amorphous InGaZnO4, In atom (bonded to 5 O; to 6 O without the defect; 2.83 Å from the defect) at interstitial H (charge +1; as a hydroxyl; nearest metals Ga at 2.3 Å, Zn at 2.4 Å, Zn at 2.6 Å, In at 2.8 Å and In at 2.8 Å) / r²SCAN (remark: such values missed their lab check, which had only other elements; a learned potential made the glass; includes a lasting rearrangement of the glass) / ¹¹⁵In NMR quadrupolar coupling parameter C_Q: 242 MHz / electric field gradient asymmetry parameter: 0.63
a-In–Ga–Zn–O with cation ratio In:Ga:Zn = 4:1:1, In atom (neighbours O at 2.11, 2.15, 2.17, 2.21 and 2.27 Å; nearest metal Ga at 3.29 Å; 2.17 Å from the defect) at an O vacancy (charge +2; the missing O was bonded to 3 In and 1 Ga; nearest metals In at 2.2 Å, Ga at 2.2 Å, In at 2.4 Å, In at 2.7 Å and Zn at 3.0 Å) / HSE06 on r2SCAN geometries (remark: such values missed their lab check, which had only other elements; a learned potential made the glass; includes a lasting rearrangement of the glass) / ¹¹⁵In NMR quadrupolar coupling parameter C_Q: -138 MHz / electric field gradient asymmetry parameter: 0.32
amorphous In-Ga-O with In:Ga = 1:1, In atom (bonded to 5 O; to 6 O without the defect; 2.61 Å from the defect) at an O vacancy holding one H (charge -1; as H on metal; the missing O was bonded to 4 In; nearest metals In at 2.1 Å, In at 2.3 Å, In at 2.3 Å, In at 2.6 Å and Ga at 3.1 Å) / LAK on r2SCAN geometries (remark: such values missed their lab check, which had only other elements; a learned potential made the glass; it may ionize in a larger cell; metals trap two of the electrons, and in HSE06 such forms are almost never as stable as charge +1) / ¹¹⁵In NMR quadrupolar coupling parameter C_Q: -332 MHz
amorphous In-Zn oxide (In:Zn = 1:3), In atom (bonded to 5 O; 2.79 Å from the defect) at interstitial H (charge -1; as a hydroxyl; nearest metals Zn at 2.2 Å, Zn at 2.3 Å, Zn at 2.4 Å, Zn at 2.6 Å and In at 2.8 Å) / r²SCAN (remark: such values missed their lab check, which had only other elements; a learned potential made the glass; it may ionize in a larger cell; metals trap two of the electrons, and in HSE06 such forms are almost never as stable as charge +1) / ¹¹⁵In NMR quadrupolar coupling parameter C_Q: -275 MHz / electric field gradient asymmetry parameter: 0.31
a-In–Ga–Zn–O with cation ratio In:Ga:Zn = 10:1:1, In atom (bonded to 5 O and 1 H; to 6 O without the defect; 2.12 Å from the defect) at an O vacancy holding one H (charge +1; as H on metal; the missing O was bonded to 3 In; nearest metals In at 2.1 Å, In at 2.2 Å, In at 2.3 Å, In at 3.5 Å and In at 3.8 Å) / r²SCAN (remark: such values missed their lab check, which had only other elements; a learned potential made the glass) / ¹¹⁵In NMR quadrupolar coupling parameter C_Q: -85 MHz / electric field gradient asymmetry parameter: 0.45
amorphous In-Ga-O with In:Ga = 1:2, In atom (with a share of the trapped electrons; neighbours O at 2.11, 2.17, 2.19, 2.24 and 2.27 Å; nearest metal In at 2.75 Å; 6.0 Å from the defect) at an O vacancy holding one H (charge -1; as H on metal; the missing O was bonded to 4 Ga; nearest metals Ga at 1.7 Å, Ga at 2.0 Å, Ga at 2.2 Å, Ga at 2.2 Å and Ga at 3.3 Å) / r²SCAN (remark: such values missed their lab check, which had only other elements; a learned potential made the glass; it may ionize in a larger cell; metals trap two of the electrons, and in HSE06 such forms are almost never as stable as charge +1) / ¹¹⁵In NMR quadrupolar coupling parameter C_Q: 175 MHz / electric field gradient asymmetry parameter: 0.20
amorphous In-Ga-Zn oxide (In:Ga:Zn = 3:1:1), In atom (bonded to 6 O at 2.08 to 2.35 Å), defect-free, quenched sample 2 / r²SCAN (remark: such values missed their lab check, which had only other elements; a learned potential made the glass; the sign means little, as η is near 1) / ¹¹⁵In NMR quadrupolar coupling parameter C_Q: -208 MHz / electric field gradient asymmetry parameter: 0.98
amorphous In2O3, In atom (bonded to 6 O at 2.07 to 2.42 Å), defect-free, quenched sample 4 / LAK on r2SCAN geometries (remark: such values missed their lab check, which had only other elements; a learned potential made the glass) / ¹¹⁵In NMR quadrupolar coupling parameter C_Q: 138 MHz
a-In–Ga–Zn–O with cation ratio In:Ga:Zn = 1:3:2, In atom (bonded to 4 O and 1 H; to 5 O without the defect; 2.06 Å from the defect) at interstitial H (charge -1; as H on metal; nearest metals Zn at 1.6 Å, In at 2.1 Å, Ga at 2.4 Å, Ga at 3.1 Å and Ga at 3.2 Å) / LAK on r2SCAN geometries (remark: such values missed their lab check, which had only other elements; a learned potential made the glass; usually not the lowest form at this charge; includes a lasting rearrangement of the glass) / ¹¹⁵In NMR quadrupolar coupling parameter C_Q: -207 MHz
amorphous In-Ga-O with In:Ga = 3:1, In atom (bonded to 5 O at 2.07 to 2.18 Å), pristine structure from quench run 3 / LAK on r2SCAN geometries (remark: such values missed their lab check, which had only other elements; a learned potential made the glass) / ¹¹⁵In NMR quadrupolar coupling parameter C_Q: -206 MHz
amorphous In-Ga-Zn oxide (In:Ga:Zn = 2:1:1), In atom (bonded to 6 O and 1 H; to 6 O without the defect; 1.98 Å from the defect) at interstitial H (charge -1; as H on metal; nearest metals Zn at 1.6 Å, In at 2.0 Å, In at 2.4 Å, Zn at 2.8 Å and Ga at 3.7 Å) / LAK on r2SCAN geometries (remark: such values missed their lab check, which had only other elements; a learned potential made the glass; usually not the lowest form at this charge; includes a lasting rearrangement of the glass) / ¹¹⁵In NMR quadrupolar coupling parameter C_Q: 145 MHz